Calculated properties

Formula & Symmetry & System & Method & Remark & Result & lab value \\
\hline
Na$_2$InGa$_3$O$_6$ & - & 2D form & PBEsol & doubtful: it includes the strain energy of another functional's geometry & E$_{mix}$ (reference: InGaO$_2$ and NaGaO$_2$ sheets of the same type) -94.77 meV/atom & - \\
trigonal NaLiAl$_2$S$_4$ & P3m1 & (11$\bar{2}$0) surface, 9.6-Å-thick slab & PBE+D3 & doubtful: it includes the strain energy of another functional's geometry & surface energy 0.2 J m-2 & - \\
rhombohedral CsRbH$_2$ & R$\bar{3}$m & (11$\bar{2}$0) surface, 6.6-Å-thick slab & HSE06@PBE & - & electron affinity 0.9 eV & - \\
tetragonal AgAu & P4/mmm & (101) surface, 9.4-Å-thick slab & PET-OMAD-S (machine-learned potential) & - & surface energy 1.0 J m-2 & - \\
monoclinic WMoSe$_4$ & Cc & 2D form, 1-layer-thick film & LDA & - & electron affinity 3.8 eV & - \\
trigonal Ag$_2$F & P$\bar{3}$m1 & (11$\bar{2}$0) surface, 4.3-Å-thick slab & PET-MAD-S 1.6 (machine-learned potential) & - & surface energy 0.8 J m-2 & - \\
FeB-type TiSi & Pnma & - & PBEsol & - & E$_f$ -0.9 eV/atom & formation enthalpy -39.2 kcal/mol (298 K) \\
orthorhombic Al$_3$InPAs$_3$ & Pmm2 & - & PBE & - & average bond length from Al to its 4 closest atoms 2.472 angstrom & - \\
monoclinic LuGaO$_3$ & C2/m & (001) surface, 6.0-Å-thick slab & r²SCAN & - & IP 6.6 eV & - \\
TaSnTe$_2$Se$_2$ & - & 2D form & PBE & - & cell parameter a 3.414 angstrom; length of lattice vector b 7.330 angstrom; mean distance to the closest neighbouring atom 2.715 angstrom; z$_{max}$ − z$_{min}$ of the atomic positions 3.851 angstrom; average bond length from Sn to its 6 closest atoms 3.108 angstrom & - \\
rhombohedral Ru$_4$CuAg$_3$ & R$\bar{3}$m & - & PBE & doubtful: it includes the strain energy of another functional's geometry & RuCu–RuAg mixing energy (R$\bar{3}$m endmembers as reference) 23.02 meV/atom & - \\
tetragonal TlInSe$_2$ & I4/mcm & - & HSE06 & - & calculated electronic band gap 0.8 eV & band gap 1.1 eV \\
monoclinic Zr$_4$CN$_3$ & C2/m & - & MACE-MPA-0 (machine-learned potential) & - & E$_f$ -1.5 eV/atom & - \\
WMoTe$_4$ & - & 2D form & PW91 & - & calculated electronic band gap 1.2 eV & - \\
orthorhombic Hf$_2$ZrTiN$_4$Br$_4$ & Fmm2 & - & r2SCANh & - & calculated electronic band gap 2.4 eV & - \\
trigonal MgBe$_2$As$_2$ & P$\bar{3}$m1 & (11$\bar{2}$0) surface, 15.1-Å-thick slab & HSE06@PBE & - & calculated smallest direct gap 1.248 eV & - \\
orthorhombic CuSn$_3$O$_4$ & Pmm2 & neutral vacant tin site (VSn) (site 2 of 2), 32-atom supercell, referenced to the pure elements & PBE+D3(BJ) & - & defect formation energy 2.6 eV & - \\
rhombohedral GaAlPSb & R3m & neutral vacant aluminum site (VAl), (0001) biaxial strain ε = -2.25% (indexed on the ordered crystal's axes), 28 atoms per cell & PBEsol & - & mean outward displacement of first-shell atoms from the defect site -0.388 angstrom; maximum host-atom displacement 0.473 angstrom & - \\
6R-TaSe$_2$ & - & 2D form, 1-layer-thick film & PBE+D3(BJ) & - & E$_f$ -0.7 eV/atom & - \\
Cd3SSeTe & Imm2, #44 & neutral Cd vacancy (next to 2 S and 2 Se), simulation box of 30 atoms & PBE & doubtful: the moment doesn't fit the electron count, so bands are partly filled on this k-mesh & M$_{tot}$ per cell 1.671 Bohr magnetons; highest spin moment of any atom 0.131 Bohr magnetons & - \\
cubic InSn & Pm$\bar{3}$m & - & MS2 & - & mean atomic volume 25 Å³ per atom & - \\
α-Ga$_2$O$_3$ & - & (0001) surface, 9.1-Å-thick slab & PBE+D3(BJ) & - & IP 6.9 eV & - \\
orthorhombic MoP$_2$ & Cmc2$_1$ & (010) surface, 5.6-Å-thick slab & PBE & - & mean distance to the closest neighbouring atom 2.294 angstrom; slab thickness between the outermost nuclei 4.553 angstrom; shortest nearest-neighbor distance 2.209 angstrom & - \\
trigonal In$_2$Ga$_2$SSe$_3$ & P3m1 & neutral vacant gallium site (VGa) (site 2 of 2), 32-atom supercell, referenced to the pure elements & PBE+D3(BJ) & - & defect formation energy 2.4 eV & - \\